Within r²SCAN, diffusion of the pair of substitutional Mo and a vacancy on Si sites along the (131) twin boundary in C54 TiSi2 (lattice parameters labelled so that a < b < c) (remark: not checked against measurements) is found to have an activation energy for migration along [10-1] of 1.92 eV, an Ea for in-plane migration perpendicular to [10-1] of 2.57 eV, a lowest activation energy for migration along the boundary minus that in the bulk of 0.72 eV and a migration barrier in the easiest direction minus the bulk's, plus the segregation energy of -1.24 eV. The Te–vacancy pair moving on the Si sublattice in 3C-SiC (F-43m) (path: the lowest for long-range travel, charge 0) was studied in HSE (remark: depends on the cell's size; not checked against measurements), where its diffusion energy barrier equals 5.55 eV, its activation volume for migration (positive when the barrier increases with pressure) equals 12.4 Å³, its biaxial strain sensitivity of the activation energy for migration, (001) plane, tension positive, signed minimum over orientations equals -376 meV/%, its dE_m/dε for in-plane biaxial strain, (001) plane (ε > 0 in tension, max. over orientations) equals -34 meV/%, its min. dE_m/dε over orientations (uniaxial stress ∥ [110], tensile ε > 0) equals -204 meV/% and its largest (most positive) strain coefficient of the migration energy among orientations, under uniaxial tension along [110] equals 48 meV/%. diffusion of the pair of substitutional Zn and a vacancy on Ni sites in bulk CsCl-type NiAl was studied in r²SCAN (remark: not checked against measurements), where its energy barrier for migration equals 2.83 eV. Within optB86b-vdW on r2SCAN geometries, Fe diffusion by exchange with a vacancy in C1 Hf1 (Fm-3m) (Hf-site substitutional–vacancy pair, vacancy also on the Hf site) (remark: not checked against measurements; a lower path may be missing; activation energies built on it missed their lab check) is found to have a migration energy for three-dimensional diffusion of 4.09 eV and a highest transition-state energy among the impurity hops, referenced to the ground-state impurity–vacancy complex of 3.95 eV. Sb diffusion by exchange with a vacancy in Ni1 Si1 (Pnma) (at a Si lattice site with a paired Si vacancy, cell axes ordered b < a < c) was studied in optB86b-vdW on r2SCAN geometries (remark: not checked against measurements; an upper bound; activation energies built on it missed their lab check), where its Em along [010] equals 1.49 eV, its upper limit on the migration energy for diffusion in all three dimensions equals 1.78 eV and its highest transition-state energy among the impurity hops, referenced to the ground-state impurity–vacancy complex equals 0.78 eV. Li migration by the interstitial mechanism in Ni3Si (Pm-3m) was studied in optB86b-vdW on r2SCAN geometries (remark: not checked against measurements), where its in-plane migration barrier, (001) plane equals 0.26 eV, its migration energy for three-dimensional diffusion equals 0.58 eV and its highest saddle-point energy along the Li diffusion path relative to bulk Li equals 3.57 eV. diffusion of the interstitial O along the coincidence interface of Si-terminated CoSi2(111) with bcc Ta(110) (5:8 coincidence cell, rotation angle 24.7°, Ta strained by 0.5% and -1.5%) was studied in GGA-PBEsol (remark: the same calculation in r2SCAN missed its lab check; an idealized interface), where its activation energy for migration along [-101] equals 1.13 eV, its activation energy for migration along [1-21] equals 1.13 eV, its lowest activation energy for migration along the boundary minus that in the bulk equals 0.24 eV and its migration barrier in the easiest direction minus the bulk's, plus the segregation energy equals -2.62 eV. Ag migration by the interstitial mechanism in IrO2 (P42/mnm) was studied in r²SCAN (remark: not checked against measurements; a structure wasn't relaxed in its final electronic state), where its Em along [001] equals 0.05 eV, its migration energy for three-dimensional diffusion equals 2.59 eV and its highest saddle-point energy along the Ag diffusion path relative to bulk Ag equals 5.82 eV.